Simulation summary

r2SCAN+rVV10 run on AlN(10-10) with all outermost Al and N atoms singly capped by F and H respectively, etch step *Al + *NH + HF(g) + H2O(g) → *Al-F + *NH-H + H2O(g) (HF splitting its H-F bond over Al and NH, with H2O as the proton's relay), computational cell spanning 0.93 nm² in the surface plane (remark: the saddle covers only a later part of the step) finished: Al-F distance at the transition state (a bond that the reaction forms) = 1.85 Å, O-H distance at the transition state (a bond that the reaction forms) = 0.97 Å, N-H distance at the transition state (a bond that the reaction forms) = 1.20 Å, scissile F–H bond length in the transition structure = 2.70 Å, scissile O–H bond length in the transition structure = 1.38 Å, lower bound on the magnitude of the TS imaginary frequency = 274 cm⁻¹